Computed values

When Lu_{Gd} in M'-type gadolinium tantalate (site fraction 1/4) is calculated with DFT-PBEsol, the lattice constant a is 5.122 Å, the lattice constant b is 5.449 Å, the lattice constant c is 5.305 Å, the mean distance from the doped site to its 8 nearest neighbours is 2.341 Å and the change in volume per atom is -1.418 %.

When Ba4Cu2HgO8Zn (space group I4/mmm, no. 139) is calculated with MACE-MPA-0 (machine-learned potential), the transverse speed of sound in a polycrystal is 2.011 km/s and the elastic Debye temperature is 253.8 K.

When Pt_{Au} (site 3 of 3) in Au2NiSc3 (space group P-3m1, no. 164) (doped with 8.33% platinum) is calculated with r2SCAN+SOC, the density of states within about 0.4 eV of the Fermi level is 0.658 states/eV per atom.

When P_{Se} in BiKSeTe (space group R3m, no. 160) (site fraction 1/7) is calculated with DFT (r2SCAN), the net spin moment of the cell is 0.950 μB and the largest spin moment on one atom is 0.238 μB.